Calculated properties

Task: estimate the r2SCAN+rVV10 result for ZnCr2F12 (P-1, no. 2).
Answer: enthalpy of formation -2.49 eV atom⁻¹

Task: estimate the r2SCAN+rVV10 result for La3SbN2 (P21/m, no. 11).
Answer: enthalpy of formation -1.40 eV atom⁻¹